Calculated properties

[HSE06] Ca(LuₓAl₁₋ₓ)₂O₄ (x = 0.375) (Pnma), random mixed crystal: calculated bandgap energy = 5.76 eV
[HSE06] BiInSe₃ (R3m): calculated single-layer band gap = 1.72 eV